ordered Ba0.25Sr0.75ZrO3 (Pm) | DFT-r2SCAN | largest longitudinal e 0.37 C/m² | largest longitudinal d 2.0 pC/N | largest shear d 3.9 pC/N | size of hydrostatic d 0.4 pC/N | largest longitudinal g 5.8 mV m/N | largest thickness coupling k2 0.1 %
Sm3CuSiS7 (P6_3) | DFT-r2SCAN | largest longitudinal e 0.92 C/m² | largest longitudinal d 15.2 pC/N | largest shear d 18.4 pC/N | size of hydrostatic d 1.3 pC/N | largest longitudinal g 94.2 mV m/N | largest thickness coupling k2 5.3 %
CaBiGaB2O7 (Cmm2) | DFT-r2SCAN | largest longitudinal e 0.59 C/m² | largest longitudinal d 4.4 pC/N | largest shear d 12.8 pC/N | size of hydrostatic d 0.2 pC/N | largest longitudinal g 19.4 mV m/N | largest thickness coupling k2 0.6 %
AgCuAl2S4 (I-42m) | DFT-r2SCAN | largest longitudinal e 0.13 C/m² | largest longitudinal d 1.7 pC/N | largest shear d 3.5 pC/N | size of hydrostatic d 0.0 pC/N | largest longitudinal g 25.1 mV m/N | largest thickness coupling k2 0.2 %
(O2)SnF5 (C2) | r2SCAN+rVV10 and HSE06 | largest longitudinal e 0.26 C/m² | size of hydrostatic d 5.3 pC/N | largest clamped film e31f 0.75 C/m²
ordered MgSnAs0.5P1.5 (C2) | r2SCAN+rVV10 and r2SCAN | largest longitudinal e 0.15 C/m² | largest longitudinal d 2.1 pC/N | largest shear d 3.8 pC/N | size of hydrostatic d 0.1 pC/N | largest longitudinal g 21.3 mV m/N | largest thickness coupling k2 0.2 %
Li4Ga3Si3O12Cl (P-43n) | DFT-r2SCAN | largest longitudinal e 0.21 C/m² | largest longitudinal d 2.6 pC/N | largest shear d 4.6 pC/N | size of hydrostatic d 0.0 pC/N | largest longitudinal g 54.1 mV m/N | largest thickness coupling k2 0.8 %
Sr4SnS5 (I4) | r2SCAN+rVV10 and r2SCAN | largest longitudinal e 0.18 C/m² | largest longitudinal d 2.3 pC/N | largest shear d 5.9 pC/N | size of hydrostatic d 1.8 pC/N | largest longitudinal g 14.7 mV m/N | largest thickness coupling k2 0.2 %